DFT results

CH3CH2CH3 adsorbed on Al/Rh-terminated RhAl(110)
functional: rev-vdW-DF2
ZPE change on adsorption: -0.02 eV
net Bader charge of the adsorbate: -0.01 e
Δφ on adsorption at 1.01 nm² per adsorbate: -0.38 eV
highest harmonic wavenumber of the adsorbate: 2995 cm-1

adsorbed CH3N(CH3)CHO on Cu(111)
functional: rev-vdW-DF2
ZPE change on adsorption: 0.03 eV
net Bader charge of the adsorbate: -0.02 e
Δφ on adsorption at 0.9 nm² per adsorbate: -1.28 eV
highest harmonic wavenumber of the adsorbate: 3055 cm-1

adsorbed CH3F on Pt(111)
functional: rev-vdW-DF2
ZPE change on adsorption: 0.02 eV
net Bader charge of the adsorbate: -0.01 e
Δφ on adsorption at 1.29 nm² per adsorbate: -0.34 eV
highest harmonic wavenumber of the adsorbate: 3035 cm-1

CH3C(CH2)OH(ads) on CoSi2(110) with Co/Si termination
functional: rev-vdW-DF2
ZPE change on adsorption: 0.02 eV
net Bader charge of the adsorbate: -1.18 e
Δφ on adsorption at 1.21 nm² per adsorbate: -0.46 eV
highest harmonic wavenumber of the adsorbate: 3402 cm-1

Al(CH3)3* on γ-TiAl(110) with Al termination
functional: rev-vdW-DF2
remark: some starts fell apart, so it may be short-lived
ZPE change on adsorption: 0.02 eV
net Bader charge of the adsorbate: -0.82 e
Δφ on adsorption at 1.37 nm² per adsorbate: -0.17 eV
highest harmonic wavenumber of the adsorbate: 3011 cm-1

MoO2I2 adsorbed on Mo(321)
functional: rev-vdW-DF2
ZPE change on adsorption: -0.01 eV
net Bader charge of the adsorbate: -2.15 e
Δφ on adsorption at 1.11 nm² per adsorbate: -0.04 eV
highest harmonic wavenumber of the adsorbate: 518 cm-1

surface-bound MoCl5 on (001)-oriented, Mo/N-terminated beta-phase Mo2N
functional: rev-vdW-DF2
ZPE change on adsorption: 0.04 eV
net Bader charge of the adsorbate: -1.36 e
Δφ on adsorption at 1.08 nm² per adsorbate: 1.37 eV
highest harmonic wavenumber of the adsorbate: 333 cm-1

adsorbed CH3NH2 on the silicon-terminated (210) surface of TiSi (indexed with b < c < a)
functional: rev-vdW-DF2
ZPE change on adsorption: 0.08 eV
net Bader charge of the adsorbate: 0.03 e
Δφ on adsorption at 0.97 nm² per adsorbate: -0.88 eV
highest harmonic wavenumber of the adsorbate: 3416 cm-1

Ir(111)-adsorbed Si(CH3)3(OC(CH3)(CHC(CH3)(O)))
functional: rev-vdW-DF2
ZPE change on adsorption: 0.02 eV
net Bader charge of the adsorbate: -0.25 e
Δφ on adsorption at 1.61 nm² per adsorbate: -1.30 eV
highest harmonic wavenumber of the adsorbate: 3057 cm-1

SiH3N(CH3)2 adsorbed on Si-terminated tetragonal WSi2(112)
functional: rev-vdW-DF2
ZPE change on adsorption: 0.06 eV
net Bader charge of the adsorbate: -0.05 e
Δφ on adsorption at 1.24 nm² per adsorbate: -1.01 eV
highest harmonic wavenumber of the adsorbate: 3030 cm-1

adsorbed WOCl2 on W(110)
functional: rev-vdW-DF2
remark: some starts fell apart, so it may be short-lived
ZPE change on adsorption: 0.03 eV
net Bader charge of the adsorbate: -1.03 e
Δφ on adsorption at 1.14 nm² per adsorbate: 0.23 eV
highest harmonic wavenumber of the adsorbate: 600 cm-1

IrF6(ads) on IrAl(110) with Al/Ir termination
functional: rev-vdW-DF2
remark: the surface itself rearranges; some starts fell apart, so it may be short-lived
ZPE change on adsorption: -0.02 eV
net Bader charge of the adsorbate: -2.52 e
Δφ on adsorption at 1.02 nm² per adsorbate: 0.99 eV
highest harmonic wavenumber of the adsorbate: 625 cm-1